## Cd4SeSTe2 (I-4)
WC results
remark: doubtful: it includes the strain energy of another functional's geometry
mixing energy relative to Cd2SeTe and Cd2STe in the I-42d structure: 0.643 meV atom⁻¹